According to PBE, Nb4V2C3 (space group C2/m, #12) has a shortest distance between two atoms of 2.054 Å.

At the LDA level, C_B in GdCo3B2 (space group P6/mmm, #191) (1 in 12) shows a lattice constant a of 4.922 Å, a lattice constant c of 2.932 Å, a mean distance from the doped site to its 6 nearest neighbours of 1.975 Å and a change in volume per atom of -0.426 %.

According to BLYP, a neutral Cu-on-Al antisite in PtCuAl4 (space group I422) (24-atom cell) has a density of states within about 0.4 eV of the Fermi level of 0.377 states/eV per atom.

According to AM05, a neutral Mg vacancy in wurtzite MgTe (space group P63mc) (36-atom cell, Te-rich) (remark: doubtful: it includes the strain energy of another functional's geometry) has a formation energy of 2.31 eV.